Task: estimate the r2SCAN result for cleavage on the (100) plane of beryllium telluride in F-43m, cubic (remark: this method missed its lab check; the clean faces are a reconstruction, which may need heat to form; may depend on the slab's thickness; leaves out plastic flow and lattice trapping).
Answer: Griffith mode-I fracture toughness (lowest over the crack front's directions) 0.392 MPa m^0.5 and Griffith mode-I fracture toughness (highest over the crack front's directions) 0.397 MPa m^0.5